Computed values

Formula & Space group & Case & observed & Method & Remark & Magnetic moment [μB/atom] \\
\hline
CuMn$_{2}$O$_{4}$ (copper manganite) & Fd$\bar{3}$m & parallel spins & - & AM05 & - & 0.7 \\
Ni (nickel) & Fm$\bar{3}$m & +1.5% [111] uniaxial strain, lateral dimensions fixed & unstrained Ni (Fm-3m): saturation moment per atom = 0.6 μB (bulk value) & TPSS & - & 0.7 \\
Ca2OsBiO6 & R-3 & - & - & r2SCAN meta-GGA & - & 0.3 \\
Ni2CoGaO6 & R3 & +3% biaxial strain in the (0001) plane & - & DFT (PBEsol) & - & 0.2 \\
FeGaO4 & I41md & +1.6% biaxial strain in the (001) plane & - & OFR2 & - & 0.0 \\
TaRhCo$_{4}$ & F$\bar{4}$3m & - & - & mBEEF & - & 1.1 \\
GdCdGa & P6$_{3}$/mmc & at the lattice parameters of GdZnGa & - & SCAN+rVV10 & - & 2.5 \\
Cs$_{2}$FeBrF$_{6}$ & I4/mmm & [110] axis strained uniaxially by -2.4% & - & LDA+U & - & 0.5 \\
CrSi (chromium monosilicide) & Pm$\bar{3}$m & - & - & r2SCAN meta-GGA & - & 0.9 \\
RhFeNi$_{2}$O$_{6}$ & R3 & R3 ordering, 75% unlike pairs & - & r2SCAN meta-GGA & doubtful: two programs disagree under PBEsol & 0.7 \\
Cu$_{2}$MnSiS$_{3}$Se & Cm & - & - & rev-vdW-DF2+U & - & 0.6 \\
TiCo$_{4}$Al$_{3}$ & I4/mmm & - & - & r2SCAN meta-GGA & - & 0.2 \\
Ti$_{2}$Si$_{2}$CrC$_{5}$ & P3m1 & - & - & r2SCAN meta-GGA & - & 0.2 \\
IrRhCoCu & P3m1 & - & - & DFT-LDA & - & 0.6 \\
Cs$_{2}$LiFeCl$_{6}$ & Fm$\bar{3}$m & - & - & TPSS & not the ground state & 0.5 \\
Fe$_{7}$Pb & I4/mmm & - & - & HSE03 & - & 2.5 \\